## barium lanthanum copper sulfide Ba₂LaCu₅S₆ (C2/m), N on the S site (3-fold site), on 1 of 12 sublattice sites
HISS results
calculated ε(lowest unoccupied) − ε(highest occupied): 0.977 eV
net μ_spin per cell: 1 μB
largest local magnetic moment (spin contribution): 0.313 μB